Formula & Symmetry & System & Theory & Result \\
\hline
TiGeSe & P4/nmm & - & PBEsol & modulus of rigidity (Hill average) 82.67 GPa; polycrystalline Young's modulus (Hill) 201.2 GPa; stiffness matrix element C11 218.6 GPa; stiffness matrix element C12 79.80 GPa; stiffness matrix element C13 62.61 GPa; stiffness matrix element C33 219.4 GPa \\
CoNi2 & Cmcm & - & MACE-MPA-0 (machine-learned potential) & bulk modulus 221 GPa \\
ordered Mg$_{0.25}$Cd$_{0.75}$S$_{0.75}$Se$_{0.25}$ & Pmmm & +0.75% biaxial strain in the (100) plane & r2SCAN+rVV10 & computed band gap 0.3 eV \\
MgMnMo2O8 & P2 & - & PBEsol+U & maximum local spin moment 4.544 Bohr magnetons \\
TaRu$_4$ & I4/m & - & MACE-MPA-0 (machine-learned potential) & stiffness matrix element C44 146.5 GPa; Poisson's ratio (Voigt–Reuss–Hill average) 0.307; aggregate compressional wave velocity V$_P$ 5.631 km s⁻¹; polycrystalline transverse sound velocity 2.970 km s⁻¹; θ$_D$ from the mean sound velocity 403.6 K \\
Ni$_2$Cu$_4$SnBi$_7$ & Pm & - & PBEsol & computed band gap 0.0 eV \\
ZrWGe$_2$Si$_2$ & C2/m & at 2.5 GPa & PBEsol & computed band gap 0.0 eV \\
Bi$_2$TeO$_6$ & Aea2 & - & PBEsol & average electron effective mass 0.46 m₀ \\